First-principles data

- Hf3Pt2 in P-3m1, No. 164: AM05 near-Fermi-level density of states (DOS, window half-width ≈ 0.2 eV) 0.959 states/eV per atom
- ordered Rb0.5Cs0.5O3 in Cmmm, No. 65: HSE06 near-Fermi-level density of states (DOS, window half-width ≈ 0.2 eV) 0.807 states/eV per atom
- Ni3SnN in Pm-3m: BLYP near-Fermi-level density of states (DOS, window half-width ≈ 0.2 eV) 0.878 states/eV per atom
- LaAg2Si2 in I4/mmm: PBEsol+U near-Fermi-level density of states (DOS, window half-width ≈ 0.2 eV) 0.258 states/eV per atom
- Rh2Pd3 in I4/mmm, No. 139, at the lattice parameters of Rh2Ni3: HSE06 (remark: doubtful: the cells may be in different spin or electronic states, so their differences needn't come from the stated change) near-Fermi-level density of states (DOS, window half-width ≈ 0.2 eV) 0.897 states/eV per atom
- BaZn4La in F-43m, No. 216: HSE06 near-Fermi-level density of states (DOS, window half-width ≈ 0.2 eV) 0.685 states/eV per atom
- Ag2In2Se3S in Pm, No. 6, +1% [010] uniaxial strain: PBEsol near-Fermi-level density of states (DOS, window half-width ≈ 0.2 eV) 0.054 states/eV per atom, energy difference ΔE with respect to the unstrained lattice 0.310 meV atom⁻¹, uniaxial stress σ (positive in tension) 0.403 GPa
- Hf3Se2 in I4/mmm, +1.5% uniaxial strain along [110]: rVV10 near-Fermi-level density of states (DOS, window half-width ≈ 0.2 eV) 0.343 states/eV per atom, energy difference ΔE with respect to the unstrained lattice 3.539 meV atom⁻¹, uniaxial stress σ (positive in tension) 3.242 GPa